First-principles data

r2SCAN+D4 gives GeSb2O6 (P312) a valence-band-edge weight projected onto antimony s orbitals of 30 %.